First-principles data

1. SrCaCu2As2 (11-20) surface in P-3m1, #164, 8.3 Å thick layer: SevenNet-0 (machine-learned potential) γ_surf 0.72 J m⁻²